{"formula": "PbMgZr2O6", "sg": "R3m", "xc": "PBEsol", "enthalpy of formation [eV per atom]": -2.7}
{"formula": "Nb2TaSe6", "sg": "C2/m", "xc": "PBE+D3(BJ)", "enthalpy of formation [eV per atom]": -0.8}
{"formula": "InBP2", "sg": "R3m", "xc": "PBE", "enthalpy of formation [eV per atom]": 0.1}
{"formula": "InBPAs", "sg": "Pmm2", "xc": "PBEsol", "enthalpy of formation [eV per atom]": 0.1}
{"formula": "CuPt-type Ga2AsSb", "xc": "PET-OMAD-S (machine-learned potential)", "enthalpy of formation [eV per atom]": -0.2}
{"formula": "cobalt monosilicide", "sg": "P6_3/mmc", "case": "starting model isostructural with NiAs", "xc": "LDA", "enthalpy of formation [eV per atom]": -0.4, "experiment": "CoSi (P213): formation enthalpy -100 kJ/mol (298 K)"}
{"formula": "SnSi4", "sg": "R-3m", "xc": "LDA", "enthalpy of formation [eV per atom]": 0.1}
{"formula": "InRuF4", "sg": "P-43m", "xc": "PBEsol", "enthalpy of formation [eV per atom]": -1.2}
{"formula": "scandium aluminate", "sg": "R3c", "xc": "PBEsol", "enthalpy of formation [eV per atom]": -3.3}
{"formula": "Y2LuScO6", "sg": "P3m1", "xc": "PBE", "enthalpy of formation [eV per atom]": -3.5}
{"formula": "Al3PAs2", "sg": "I-4m2", "xc": "PET-OMat-S (machine-learned potential)", "enthalpy of formation [eV per atom]": -0.5}
{"formula": "InSc4N5", "sg": "Immm", "xc": "PET-OMat-S (machine-learned potential)", "enthalpy of formation [eV per atom]": -1.5}